First-principles data

According to r2SCAN+U, U3O7F in Amm2 has a K_0 of 174 GPa.
At the r2SCAN level, arsenopyrite-type RuSbTe in P21/c shows a K_0 of 118 GPa.
According to r2SCAN, ScZr2N3 in P-3m1 has a K_0 of 246 GPa.
According to r2SCAN+U, CuMg2V2O8 in P21/c has a K_0 of 114 GPa.